Computed values

Compound & Case & Functional & Remark & O K-edge onset energy relative to that of the same atom in the defect-free cell [eV] & Centre-of-gravity shift of the O K-edge absorption spectrum with respect to the same atom in the defect-free cell [eV] \\
\hline
In-Ga-Zn oxide (amorphous, 2:1:2 metal atomic ratio) & O atom (neighbours Ga at 1.83 Å (which has 4 O), Ga at 1.86 Å (3 O), Zn at 1.93 Å (4 O); 2.71 Å from the defect) at an O vacancy (charge 0; the missing O was bonded to 3 In and 1 Ga; nearest metals Ga at 1.8 Å, In at 2.0 Å, In at 2.4 Å, In at 2.5 Å and Ga at 3.5 Å) & LAK with a full core hole on r²SCAN geometries & such values missed their lab check; a learned potential made the glass & -0.27 & -0.09 \\
melt-quenched amorphous InGaZnO$_{4}$ (quench rate 270 K/ps) & O atom (neighbours Ga at 1.96 Å (which has 4 O), Zn at 2.04 Å (4 O), Zn at 2.05 Å (4 O), In at 2.12 Å (5 O); 2.32 Å from the defect) at an O vacancy (charge +2; the missing O was bonded to 2 In and 1 Zn; nearest metals Zn at 2.0 Å, In at 2.5 Å, In at 2.6 Å, Zn at 2.8 Å and Zn at 3.0 Å) & r²SCAN with a full core hole & such values missed their lab check; a learned potential made the glass; includes a lasting rearrangement of the glass & 0.03 & -0.35 \\
In-Ga-Zn oxide (amorphous, 2:1:1 metal atomic ratio) & O atom (neighbours Ga at 1.82 Å (which has 4 O), Zn at 1.88 Å (4 O), Zn at 2.01 Å (4 O), Ga at 2.22 Å (5 O); 3.53 Å from the defect) at an O vacancy (charge +2; the missing O was bonded to 2 In and 2 Zn; nearest metals Zn at 1.8 Å, Zn at 2.1 Å, In at 2.3 Å, In at 2.7 Å and Ga at 3.3 Å) & r²SCAN with a full core hole & such values missed their lab check; a learned potential made the glass; includes a lasting rearrangement of the glass & 0.26 & 0.57 \\
amorphous In-Ga-Zn oxide (In:Ga:Zn = 3:1:1) & O atom (neighbours Ga at 1.88 Å (which has 4 O), Zn at 2.17 Å (4 O), In at 2.20 Å (6 O), In at 2.23 Å (5 O); 2.69 Å from the defect) at an O vacancy (charge +2; the missing O was bonded to 3 In and 1 Ga; nearest metals Ga at 2.1 Å, In at 2.5 Å, In at 2.5 Å, In at 2.7 Å and In at 3.3 Å) & LAK with a full core hole on r²SCAN geometries & such values missed their lab check; a learned potential made the glass & -0.51 & -0.08 \\
In-Ga-Zn oxide (amorphous, 4:2:3 metal atomic ratio) & O atom (of a hydroxyl; neighbours Zn at 1.89 Å (which has 4 O), Zn at 1.93 Å (4 O); H at 0.977 Å; 0.98 Å from the defect) at interstitial H (charge +1; as a hydroxyl; nearest metals Zn at 2.4 Å, Zn at 2.5 Å, Zn at 2.6 Å, In at 2.8 Å and In at 3.6 Å) & r²SCAN with half a core hole & such values missed their lab check; a learned potential made the glass; includes a lasting rearrangement of the glass & 2.36 & 1.58 \\
In-Ga-Zn oxide (amorphous, 1:1:4 metal atomic ratio) & O atom (neighbours Zn at 1.87 Å (which has 4 O), Zn at 1.89 Å (4 O), Zn at 1.89 Å (5 O); 1.98 Å from the defect) at an O vacancy (charge +2; the missing O was bonded to 1 Ga and 3 Zn; nearest metals Zn at 1.8 Å, Zn at 2.3 Å, Zn at 2.3 Å, Ga at 2.3 Å and Ga at 3.2 Å) & LAK with a full core hole on r²SCAN geometries & such values missed their lab check; a learned potential made the glass; includes a lasting rearrangement of the glass & -0.16 & -0.18 \\
In-Ga-Zn oxide (amorphous, 1:2:1 metal atomic ratio) & O atom (of a hydroxyl; neighbours Ga at 1.87 Å (which has 4 O), In at 2.21 Å (6 O), Zn at 2.30 Å (5 O); H at 0.977 Å; 0.98 Å from the defect) at interstitial H (charge +1; as a hydroxyl; nearest metals Ga at 2.4 Å, Zn at 2.7 Å, In at 2.7 Å, Ga at 2.8 Å and In at 3.0 Å) & LAK with a full core hole on r²SCAN geometries & such values missed their lab check; a learned potential made the glass & 2.29 & 0.87 \\
a-InZnO (In:Zn = 1:1) & O atom (neighbours Zn at 1.93 Å (which has 4 O), Zn at 1.96 Å (2 O), Zn at 1.97 Å (5 O), In at 2.12 Å (5 O); 3.06 Å from the defect) at an O vacancy (charge 0; the missing O was bonded to 1 In and 3 Zn; nearest metals Zn at 1.4 Å, Zn at 1.8 Å, Zn at 1.9 Å, In at 2.3 Å and Zn at 3.0 Å) & r²SCAN with half a core hole & such values missed their lab check; a learned potential made the glass & -0.29 & -0.04 \\
a-InZnO (In:Zn = 1:3) & O atom (neighbours In at 2.13 Å (which has 6 O), In at 2.15 Å (6 O), In at 2.16 Å (6 O), Zn at 2.28 Å (3 O); 3.62 Å from the defect) at an O vacancy (charge 0; the missing O was bonded to 1 In and 3 Zn; nearest metals Zn at 1.7 Å, Zn at 1.9 Å, In at 2.2 Å, Zn at 2.4 Å and Zn at 3.1 Å) & LAK with a full core hole on r²SCAN geometries & such values missed their lab check; a learned potential made the glass; it may ionize in a larger cell & -0.38 & -0.14 \\
amorphous In-Ga-Zn oxide (In:Ga:Zn = 4:1:1) & O atom (of a hydroxyl; neighbours In at 2.12 Å (which has 6 O), In at 2.12 Å (5 O), In at 2.38 Å (6 O); H at 0.978 Å; 0.98 Å from the defect) at interstitial H (charge +1; as a hydroxyl; nearest metals In at 2.3 Å, In at 2.6 Å, Zn at 2.6 Å, In at 2.6 Å and In at 2.8 Å) & r²SCAN with half a core hole & such values missed their lab check; a learned potential made the glass & 2.50 & 1.61 \\
In-Ga-Zn oxide (amorphous, 5:1:3 metal atomic ratio) & O atom (neighbours Ga at 1.84 Å (which has 4 O), Zn at 1.94 Å (4 O), In at 2.08 Å (5 O); 3.46 Å from the defect) at an O vacancy (charge +2; the missing O was bonded to 3 In and 1 Zn; nearest metals Zn at 2.1 Å, In at 2.5 Å, In at 2.8 Å, In at 2.9 Å and Zn at 3.2 Å) & r²SCAN with half a core hole & such values missed their lab check; a learned potential made the glass; includes a lasting rearrangement of the glass & -0.33 & 0.19 \\
amorphous In2O3 & O atom (of a hydroxyl; neighbours In at 2.14 Å (which has 6 O), In at 2.17 Å (6 O), In at 2.20 Å (5 O); H at 1.044 Å; 1.04 Å from the defect) at interstitial H (charge +1; as a hydroxyl; nearest metals In at 2.5 Å, In at 2.6 Å, In at 2.7 Å, In at 2.7 Å and In at 2.7 Å) & LAK with a full core hole on r²SCAN geometries & such values missed their lab check; a learned potential made the glass & 1.52 & 1.86 \\
In-Ga-Zn oxide (amorphous, 1:3:6 metal atomic ratio) & O atom (neighbours Ga at 1.83 Å (which has 4 O), Zn at 2.05 Å (4 O), Zn at 2.20 Å (4 O), In at 2.24 Å (5 O); 3.28 Å from the defect) at an O vacancy (charge +2; the missing O was bonded to 1 Ga and 3 Zn; nearest metals Zn at 2.1 Å, Zn at 2.4 Å, Ga at 2.5 Å, Ga at 2.9 Å and Zn at 3.2 Å) & r²SCAN with half a core hole & such values missed their lab check; a learned potential made the glass; the structure isn't a minimum in HSE06; includes a lasting rearrangement of the glass & 0.06 & -0.10 \\
In-Ga-Zn oxide (amorphous, 1:3:2 metal atomic ratio) & O atom (of a hydroxyl; neighbours Zn at 2.02 Å (which has 4 O), Ga at 2.14 Å (6 O), In at 2.28 Å (5 O); H at 0.972 Å; 0.97 Å from the defect) at interstitial H (charge +1; as a hydroxyl; nearest metals Zn at 2.4 Å, Zn at 2.5 Å, Ga at 2.6 Å, Zn at 2.7 Å and In at 2.7 Å) & r²SCAN with a full core hole & such values missed their lab check; a learned potential made the glass & 1.23 & 0.87 \\